Computed values

[r2SCAN with a full core hole] indium zinc oxide (amorphous, 1 In per 5 Zn), O atom (neighbours Zn at 1.93 Å (which has 3 O), Zn at 1.94 Å (4 O), Zn at 2.01 Å (4 O), Zn at 2.13 Å (4 O); 1.95 Å from the defect) at an O vacancy (charge +2; the missing O was bonded to 4 Zn; nearest metals Zn at 2.1 Å, Zn at 2.4 Å, Zn at 2.5 Å, Zn at 3.1 Å and Zn at 3.2 Å), broadening of 1 eV, energy axis shifted so the ZnO peak matches experiment (remark: such values missed their lab check; a learned potential made the glass; includes a lasting rearrangement of the glass): O K-edge onset energy (σ = 0.25 Mb) = 532.10 eV, spectral centroid Ec of the oxygen K-edge absorption in the range 528 to 548 eV = 538.63 eV, oxygen K-edge absorption peak energy (1st of 2 peaks) = 533.8 eV, energy of the 2nd of 2 maxima in the oxygen K-edge X-ray absorption spectrum = 544.5 eV
[r2SCAN with half a core hole] indium gallium oxide (amorphous, 1 In per 1 Ga), O atom (neighbours Ga at 1.85 Å (which has 4 O), In at 2.15 Å (5 O), In at 2.22 Å (6 O), In at 2.23 Å (5 O); 1.47 Å from the defect) at an O vacancy (charge +2; the missing O was bonded to 3 In and 1 Ga; nearest metals In at 2.0 Å, In at 2.1 Å, Ga at 2.3 Å, In at 2.5 Å and Ga at 3.3 Å), broadening of 1 eV, energy axis shifted so the ZnO peak matches experiment (remark: such values missed their lab check; a learned potential made the glass): O K-edge onset energy (σ = 0.25 Mb) = 531.91 eV, spectral centroid Ec of the oxygen K-edge absorption in the range 528 to 548 eV = 539.03 eV, oxygen K-edge absorption peak energy (1st of 3 peaks) = 533.7 eV, energy of the 2nd of 3 maxima in the oxygen K-edge X-ray absorption spectrum = 539.4 eV, O K-edge absorption peak energy (3rd of 3 peaks) = 544.4 eV
[r2SCAN with half a core hole] amorphous In-Ga oxide (In:Ga = 1:5), O atom (neighbours Ga at 1.85 Å (which has 4 O), Ga at 1.96 Å (5 O), In at 2.13 Å (5 O)), defect-free, quenched sample 2, 1 eV broadening, energy scale calibrated to ZnO's measured peak (remark: such values missed their lab check; a learned potential made the glass): O K-edge onset energy (σ = 0.25 Mb) = 532.11 eV, spectral centroid Ec of the oxygen K-edge absorption in the range 528 to 548 eV = 539.17 eV, oxygen K-edge absorption peak energy (1st of 4 peaks) = 533.9 eV, energy of the 2nd of 4 maxima in the oxygen K-edge X-ray absorption spectrum = 536.1 eV, O K-edge absorption peak energy (3rd of 4 peaks) = 538.9 eV, 4th peak energy in O K-XANES (of 4 peaks) = 541.0 eV
[r2SCAN with a full core hole] gallium zinc oxide (amorphous, 5 Ga per 1 Zn), O atom (neighbours Ga at 1.81 Å (which has 4 O), Ga at 1.92 Å (5 O), Zn at 2.02 Å (4 O)), quenched structure 5, no defects, broadening of 1 eV, energy axis shifted so the ZnO peak matches experiment (remark: such values missed their lab check; a learned potential made the glass): O K-edge onset energy (σ = 0.25 Mb) = 532.17 eV, spectral centroid Ec of the oxygen K-edge absorption in the range 528 to 548 eV = 538.85 eV, oxygen K-edge absorption peak energy (1st of 3 peaks) = 534.6 eV, energy of the 2nd of 3 maxima in the oxygen K-edge X-ray absorption spectrum = 540.2 eV, O K-edge absorption peak energy (3rd of 3 peaks) = 543.7 eV
[r2SCAN with a full core hole] amorphous In-Ga oxide (In:Ga = 2:1), O atom (neighbours Ga at 1.80 Å (which has 4 O), In at 2.05 Å (6 O), In at 2.11 Å (6 O)), defect-free, quenched sample 1, rearranged to a lower form, 1 eV broadening, energy scale calibrated to ZnO's measured peak (remark: such values missed their lab check; a learned potential made the glass): O K-edge onset energy (σ = 0.25 Mb) = 531.81 eV, spectral centroid Ec of the oxygen K-edge absorption in the range 528 to 548 eV = 538.78 eV, oxygen K-edge absorption peak energy (1st of 2 peaks) = 534.2 eV, energy of the 2nd of 2 maxima in the oxygen K-edge X-ray absorption spectrum = 539.8 eV
[LAK with a full core hole on r2SCAN geometries] gallium zinc oxide (amorphous, 1 Ga per 5 Zn), O atom (neighbours Zn at 1.96 Å (which has 4 O), Zn at 1.97 Å (4 O), Zn at 2.04 Å (4 O), Zn at 2.05 Å (4 O)), quenched structure 6, no defects, broadening of 1 eV, energy axis shifted so the ZnO peak matches experiment (remark: such values missed their lab check; a learned potential made the glass): O K-edge onset energy (σ = 0.25 Mb) = 532.05 eV, spectral centroid Ec of the oxygen K-edge absorption in the range 528 to 548 eV = 538.43 eV, oxygen K-edge absorption peak energy (1st of 4 peaks) = 533.6 eV, energy of the 2nd of 4 maxima in the oxygen K-edge X-ray absorption spectrum = 534.8 eV, O K-edge absorption peak energy (3rd of 4 peaks) = 541.7 eV, 4th peak energy in O K-XANES (of 4 peaks) = 544.0 eV
[r2SCAN with a full core hole] indium gallium oxide (amorphous, 1 In per 2 Ga), O atom (neighbours Ga at 1.78 Å (which has 4 O), In at 2.12 Å (6 O), In at 2.22 Å (6 O)), quenched structure 8, no defects, broadening of 1 eV, energy axis shifted so the ZnO peak matches experiment (remark: such values missed their lab check; a learned potential made the glass): O K-edge onset energy (σ = 0.25 Mb) = 531.43 eV, spectral centroid Ec of the oxygen K-edge absorption in the range 528 to 548 eV = 538.45 eV, oxygen K-edge absorption peak energy (1st of 3 peaks) = 534.0 eV, energy of the 2nd of 3 maxima in the oxygen K-edge X-ray absorption spectrum = 536.6 eV, O K-edge absorption peak energy (3rd of 3 peaks) = 545.1 eV
[LAK with a full core hole on r2SCAN geometries] a-InGaZnO4 (cooling rate 3 K/ps), O atom (neighbours Zn at 2.03 Å (which has 4 O), In at 2.16 Å (5 O), In at 2.17 Å (6 O), In at 2.31 Å (5 O)), quenched structure 7, no defects, broadening of 1 eV, energy axis shifted so the ZnO peak matches experiment (remark: such values missed their lab check; a learned potential made the glass): O K-edge onset energy (σ = 0.25 Mb) = 531.76 eV, spectral centroid Ec of the oxygen K-edge absorption in the range 528 to 548 eV = 538.13 eV, energy of the absorption maximum in the single-peaked O K-edge spectrum = 533.0 eV
[r2SCAN with a full core hole] amorphous In-Ga-Zn oxide (In:Ga:Zn = 3:2:1), O atom (neighbours In at 2.05 Å (which has 4 O), In at 2.11 Å (6 O), In at 2.28 Å (6 O)), defect-free, quenched sample 5, 1 eV broadening, energy scale calibrated to ZnO's measured peak (remark: such values missed their lab check; a learned potential made the glass): O K-edge onset energy (σ = 0.25 Mb) = 531.10 eV, spectral centroid Ec of the oxygen K-edge absorption in the range 528 to 548 eV = 537.93 eV, oxygen K-edge absorption peak energy (1st of 3 peaks) = 532.7 eV, energy of the 2nd of 3 maxima in the oxygen K-edge X-ray absorption spectrum = 536.6 eV, O K-edge absorption peak energy (3rd of 3 peaks) = 538.4 eV
[LAK with a full core hole on r2SCAN geometries] indium zinc oxide (amorphous, 1 In per 2 Zn), O atom (neighbours In at 2.05 Å (which has 4 O), In at 2.20 Å (6 O), In at 2.45 Å (6 O), In at 2.49 Å (6 O); 2.19 Å from the defect) at an O vacancy (charge +2; the missing O was bonded to 2 In and 2 Zn; nearest metals In at 2.2 Å, Zn at 2.2 Å, In at 2.3 Å, Zn at 2.8 Å and Zn at 3.4 Å), broadening of 1 eV, energy axis shifted so the ZnO peak matches experiment (remark: such values missed their lab check; a learned potential made the glass): O K-edge onset energy (σ = 0.25 Mb) = 530.11 eV, spectral centroid Ec of the oxygen K-edge absorption in the range 528 to 548 eV = 537.88 eV, oxygen K-edge absorption peak energy (1st of 2 peaks) = 533.0 eV, energy of the 2nd of 2 maxima in the oxygen K-edge X-ray absorption spectrum = 538.4 eV
[r2SCAN with a full core hole] amorphous In2O3 (a-In2O3), O atom (neighbours In at 2.12 Å (which has 6 O), In at 2.15 Å (6 O), In at 2.21 Å (6 O)), quenched structure 5, no defects, broadening of 1 eV, energy axis shifted so the ZnO peak matches experiment (remark: such values missed their lab check; a learned potential made the glass): O K-edge onset energy (σ = 0.25 Mb) = 531.40 eV, spectral centroid Ec of the oxygen K-edge absorption in the range 528 to 548 eV = 537.84 eV, oxygen K-edge absorption peak energy (1st of 2 peaks) = 533.3 eV, energy of the 2nd of 2 maxima in the oxygen K-edge X-ray absorption spectrum = 537.4 eV
[LAK with a full core hole on r2SCAN geometries] amorphous mixed oxide of indium, gallium and zinc in the atomic proportions 1:4:1, O atom (neighbours Ga at 1.86 Å (which has 4 O), Ga at 1.88 Å (4 O), Ga at 1.92 Å (4 O)), quenched structure 2, no defects, broadening of 1 eV, energy axis shifted so the ZnO peak matches experiment (remark: such values missed their lab check; a learned potential made the glass): O K-edge onset energy (σ = 0.25 Mb) = 533.08 eV, spectral centroid Ec of the oxygen K-edge absorption in the range 528 to 548 eV = 538.88 eV, oxygen K-edge absorption peak energy (1st of 3 peaks) = 534.8 eV, energy of the 2nd of 3 maxima in the oxygen K-edge X-ray absorption spectrum = 538.1 eV, O K-edge absorption peak energy (3rd of 3 peaks) = 542.3 eV
[r2SCAN with a full core hole] amorphous mixed oxide of indium, gallium and zinc in the atomic proportions 10:1:1, O atom (neighbours In at 2.07 Å (which has 5 O), In at 2.07 Å (5 O), In at 2.15 Å (6 O)), defect-free, quenched sample 6, rearranged to a lower-energy structure, broadened by 1 eV, energy axis aligned to the experimental ZnO peak (remark: such values missed their lab check; a learned potential made the glass): O K-edge onset energy (σ = 0.25 Mb) = 531.20 eV, spectral centroid Ec of the oxygen K-edge absorption in the range 528 to 548 eV = 538.28 eV, oxygen K-edge absorption peak energy (1st of 4 peaks) = 532.8 eV, energy of the 2nd of 4 maxima in the oxygen K-edge X-ray absorption spectrum = 536.1 eV, O K-edge absorption peak energy (3rd of 4 peaks) = 539.3 eV, 4th peak energy in O K-XANES (of 4 peaks) = 544.7 eV
[r2SCAN with half a core hole] amorphous In-Zn oxide (In:Zn = 2:1), O atom (neighbours In at 2.21 Å (which has 5 O), In at 2.29 Å (5 O), In at 2.31 Å (5 O), In at 2.39 Å (5 O); 1.84 Å from the defect) at an O vacancy (charge +2; the missing O was bonded to 4 In and 1 Zn; nearest metals In at 2.3 Å, In at 2.3 Å, Zn at 2.4 Å, In at 2.4 Å and In at 2.5 Å), 1 eV broadening, energy scale calibrated to ZnO's measured peak (remark: such values missed their lab check; a learned potential made the glass): O K-edge onset energy (σ = 0.25 Mb) = 530.82 eV, spectral centroid Ec of the oxygen K-edge absorption in the range 528 to 548 eV = 537.75 eV, oxygen K-edge absorption peak energy (1st of 2 peaks) = 532.6 eV, energy of the 2nd of 2 maxima in the oxygen K-edge X-ray absorption spectrum = 537.5 eV
[r2SCAN with a full core hole] amorphous In-Ga-Zn oxide (In:Ga:Zn = 4:2:3), O atom (neighbours Ga at 1.80 Å (which has 4 O), Zn at 2.02 Å (5 O), In at 2.05 Å (5 O)), defect-free, quenched sample 5, 1 eV broadening, energy scale calibrated to ZnO's measured peak (remark: such values missed their lab check; a learned potential made the glass): O K-edge onset energy (σ = 0.25 Mb) = 531.34 eV, spectral centroid Ec of the oxygen K-edge absorption in the range 528 to 548 eV = 538.99 eV, oxygen K-edge absorption peak energy (1st of 4 peaks) = 533.9 eV, energy of the 2nd of 4 maxima in the oxygen K-edge X-ray absorption spectrum = 536.2 eV, O K-edge absorption peak energy (3rd of 4 peaks) = 538.0 eV, 4th peak energy in O K-XANES (of 4 peaks) = 540.7 eV
[r2SCAN with half a core hole] amorphous mixed oxide of indium, gallium and zinc in the atomic proportions 3:1:1, O atom (neighbours Ga at 1.85 Å (which has 4 O), In at 2.08 Å (6 O), In at 2.14 Å (5 O), In at 2.59 Å (5 O)), quenched structure 8, no defects, broadening of 1 eV, energy axis shifted so the ZnO peak matches experiment (remark: such values missed their lab check; a learned potential made the glass): O K-edge onset energy (σ = 0.25 Mb) = 532.30 eV, spectral centroid Ec of the oxygen K-edge absorption in the range 528 to 548 eV = 538.65 eV, oxygen K-edge absorption peak energy (1st of 2 peaks) = 534.5 eV, energy of the 2nd of 2 maxima in the oxygen K-edge X-ray absorption spectrum = 537.7 eV